First-principles data

FeAlF5 (Immm) by r²SCAN+U -> formation energy -3.29 eV/atom
Al4SiO8 (001) surface (P-1) by r²SCAN+rVV10 (remark: may be polar) -> surface energy per unit area 1.81 J/m²
RbCuMnS2 (I-4m2) by HSE (remark: without scattering by spins) -> lattice thermal conductivity κa at 300 K (Boltzmann transport, HSE06 hybrid functional) 1.81 W/mK, lattice thermal conductivity along the b axis at 300 K from the Boltzmann transport equation with HSE06 1.81 W/mK, HSE06 κph(300 K) along the crystallographic c axis from the Peierls–Boltzmann equation 0.89 W/mK, average isotopically pure lattice thermal conductivity at 300 K (BTE, HSE06) 1.51 W/mK, lattice contribution to the thermal conductivity at 300 K, maximum over all directions (Boltzmann transport, HSE06) 1.81 W/mK
Ga4SnSb2Te (I-4) by HSE -> formation energy -0.22 eV/atom
RbTlSiS3 (C2/m) by HSE -> calculated VBM–CBM gap 3.13 eV
YGa4 (Imma) by r²SCAN -> calculated VBM–CBM gap 0.00 eV
Cs2RbTe3 (C2/m) by HSEsol -> calculated VBM–CBM gap 0.00 eV
TaBO4 (I41/amd) by r²SCAN -> r2SCAN phonon thermal conductivity in the a direction at 300 K from Boltzmann transport theory 43.14 W/mK, lattice thermal conductivity along the b axis at 300 K (BTE, r2SCAN) 43.14 W/mK, κL along c at 300 K (r2SCAN-BTE) 51.99 W/mK, phonon mean free path at 50% cumulative lattice thermal conductivity at 300 K (BTE, r2SCAN) 187.3 nm, isotope-pure κph at T = 300 K, averaged over directions (BTE, r2SCAN) 46.25 W/mK, fractional four-phonon contribution to the inverse lifetime of heat-carrying phonons at 300 K from Boltzmann transport theory at the r2SCAN level 2.0 %
Mg2PtSi (0001) surface (P63/mmc) by BEEF-vdW, on RPBE's structures -> BEEF-vdW adsorption energy of OH -1.89 eV
FeCo4 (I4/m), j: 1.5, double counting: fixed, bands: r2scan, kelvin: 600 by r²SCAN+DMFT at 600 K with J = 1.5 eV and a fixed double counting, paramagnetic, with an assumed rate for phonons -> DMFT resistivity in the paramagnetic state at 600 K 91 μΩ-cm, DMFT thermopower in the paramagnetic state at 600 K 8 μV/K
NpTi2O6 (C2/m) by r²SCAN+U -> formation energy -3.48 eV/atom
Hf3ZrN4 (Pm-3m) by r²SCAN, from the Fermi surface -> average Drude plasma frequency 9.03 eV
PmMg (110) surface (Pm-3m) by r²SCAN -> surface energy per unit area 0.96 J/m²
Ca3Al2O6 (R-3) by an independent-particle absorption spectrum (r²SCAN+rVV10, shifted to HSE06's gap) -> calculated absorption onset offset E_onset − Eg 0.41 eV, birefringence at 589 nm 0.019, index of refraction at 589 nm 1.73; vs experimental value: Ca3Al2O6 (Pa-3): refractive index = 1.71 (at 589 nm, 298 K)
Ca4Cu (C2/m) by r²SCAN -> r2SCAN product λ⟨ω²⟩ of EPC constant and mean square phonon frequency 28 meV², α²F-weighted log-average phonon energy from r2SCAN 8.9 meV
ordered CdTe0.875Se0.125 (F-43m) by HSE -> calculated VBM–CBM gap 1.39 eV